Computed values

crystal & space group & theory & result \\
\hline
Y3N2S & #194 & r2SCAN meta-GGA & average net Bader charge per Y atom 1.84 e; average net Bader charge per N atom -2.03 e; average net Bader charge per S atom -1.47 e \\
Y4PSe2 & #166 & r2SCAN+rVV10 & average net Bader charge per Y atom 1.28 e; average net Bader charge per P atom -2.03 e; average net Bader charge per Se atom -1.55 e \\
Ti5Au6Al & Immm & r2SCAN meta-GGA & average net Bader charge per Ti atom 1.40 e; average net Bader charge per Au atom -1.50 e; average net Bader charge per Al atom 1.99 e \\
C8H10BaN2O7 & #15 & r2SCAN+rVV10 & average net Bader charge per Ba atom 1.72 e; average net Bader charge per C atom 0.99 e; average net Bader charge per O atom -1.28 e; average net Bader charge per N atom -1.31 e; average net Bader charge per H atom 0.19 e \\
In3AuAgIrY3 & #174 & r2SCAN meta-GGA & average net Bader charge per Y atom 1.69 e; average net Bader charge per Ir atom -2.10 e; average net Bader charge per Ag atom -0.89 e; average net Bader charge per Au atom -1.54 e; average net Bader charge per In atom -0.18 e \\
Pd2CaO4 & #88 & r2SCAN meta-GGA & average net Bader charge per Ca atom 1.63 e; average net Bader charge per Pd atom 1.14 e; average net Bader charge per O atom -0.98 e \\
InSc3S6 & #146 & r2SCAN meta-GGA & average net Bader charge per Sc atom 1.90 e; average net Bader charge per In atom 1.47 e; average net Bader charge per S atom -1.19 e \\
Sn2Tl2RbI7 & #44 & r2SCAN+rVV10 & average net Bader charge per Rb atom 0.87 e; average net Bader charge per Tl atom 0.60 e; average net Bader charge per Sn atom 0.93 e; average net Bader charge per I atom -0.56 e \\
Ba2Sn2Sb2P & C2/m & r2SCAN+rVV10 & average net Bader charge per Ba atom 1.32 e; average net Bader charge per Sn atom 0.31 e; average net Bader charge per Sb atom -0.95 e; average net Bader charge per P atom -1.36 e \\
HfCrSi & Pnma & r2SCAN meta-GGA & average net Bader charge per Hf atom 1.41 e; average net Bader charge per Cr atom 0.28 e; average net Bader charge per Si atom -1.68 e \\
Zr3Co2Al5 & P4/mbm & r2SCAN meta-GGA & average net Bader charge per Zr atom 1.17 e; average net Bader charge per Co atom -2.92 e; average net Bader charge per Al atom 0.47 e \\
SrNi4Au8 & I4/mmm & r2SCAN meta-GGA & average net Bader charge per Sr atom 1.46 e; average net Bader charge per Ni atom 0.28 e; average net Bader charge per Au atom -0.32 e \\
InAu4Sc3 & #123 & r2SCAN meta-GGA & average net Bader charge per Sc atom 1.66 e; average net Bader charge per Au atom -1.36 e; average net Bader charge per In atom 0.44 e \\
AuLaGe3 & #63 & r2SCAN meta-GGA & average net Bader charge per La atom 1.61 e; average net Bader charge per Au atom -0.95 e; average net Bader charge per Ge atom -0.22 e \\
RuSc2Ge2 & #127 & r2SCAN meta-GGA & average net Bader charge per Sc atom 1.54 e; average net Bader charge per Ru atom -0.90 e; average net Bader charge per Ge atom -1.09 e \\
pyrite-type MnSe2 & - & r2SCAN meta-GGA & average net Bader charge per Mn atom 1.16 e; average net Bader charge per Se atom -0.58 e \\
Sn6Fe6Ho & #71 & r2SCAN meta-GGA & average net Bader charge per Ho atom 1.44 e; average net Bader charge per Fe atom 0.01 e; average net Bader charge per Sn atom -0.25 e \\
cubic perovskite MnKF3 & #221 & r2SCAN+U & average net Bader charge per K atom 0.90 e; average net Bader charge per Mn atom 1.64 e; average net Bader charge per F atom -0.85 e \\
Pd3RhBa2Ge4 & #115 & r2SCAN meta-GGA & average net Bader charge per Ba atom 1.28 e; average net Bader charge per Rh atom -0.57 e; average net Bader charge per Pd atom -0.65 e; average net Bader charge per Ge atom -0.01 e \\
Cu3Pt12Co & #123 & r2SCAN meta-GGA & average net Bader charge per Co atom 0.81 e; average net Bader charge per Pt atom -0.19 e; average net Bader charge per Cu atom 0.51 e \\
PtIn3Ga3Ge2 & P-62m & r2SCAN meta-GGA & average net Bader charge per Pt atom -1.33 e; average net Bader charge per In atom 0.50 e; average net Bader charge per Ga atom 0.34 e; average net Bader charge per Ge atom -0.59 e \\
W8Ta & #139 & r2SCAN meta-GGA & average net Bader charge per Ta atom 0.80 e; average net Bader charge per W atom -0.10 e \\
AgTl2SbSe4 & #5 & r2SCAN+rVV10 & average net Bader charge per Tl atom 0.57 e; average net Bader charge per Ag atom 0.34 e; average net Bader charge per Sb atom 1.15 e; average net Bader charge per Se atom -0.66 e \\
Cu2Pd6Fe & #12 & r2SCAN meta-GGA & average net Bader charge per Fe atom 0.83 e; average net Bader charge per Pd atom -0.21 e; average net Bader charge per Cu atom 0.22 e \\
Bi2Zr2Hf3 & #12 & r2SCAN meta-GGA & average net Bader charge per Hf atom 0.46 e; average net Bader charge per Zr atom 0.73 e; average net Bader charge per Bi atom -1.42 e \\
PdCaSi & #62 & r2SCAN meta-GGA & average net Bader charge per Ca atom 1.37 e; average net Bader charge per Pd atom -1.09 e; average net Bader charge per Si atom -0.28 e \\
BiSn3Pd4La2 & #115 & r2SCAN meta-GGA & average net Bader charge per La atom 1.61 e; average net Bader charge per Pd atom -0.88 e; average net Bader charge per Sn atom 0.10 e; average net Bader charge per Bi atom -0.01 e \\
PdNbSi & #11 & r2SCAN meta-GGA & average net Bader charge per Nb atom 1.14 e; average net Bader charge per Pd atom -0.91 e; average net Bader charge per Si atom -0.23 e \\
CoNaK2F6 & #71 & r2SCAN+U & average net Bader charge per K atom 0.90 e; average net Bader charge per Na atom 0.90 e; average net Bader charge per Co atom 1.99 e; average net Bader charge per F atom -0.78 e \\
TbGa2 & P6/mmm & r2SCAN meta-GGA & average net Bader charge per Tb atom 1.53 e; average net Bader charge per Ga atom -0.76 e \\
Al7Au3Ho & #167 & r2SCAN meta-GGA & average net Bader charge per Ho atom 1.64 e; average net Bader charge per Au atom -3.73 e; average net Bader charge per Al atom 1.36 e \\
Hf6AuSn & Pm-3 & r2SCAN meta-GGA & average net Bader charge per Hf atom 0.66 e; average net Bader charge per Au atom -2.32 e; average net Bader charge per Sn atom -1.62 e \\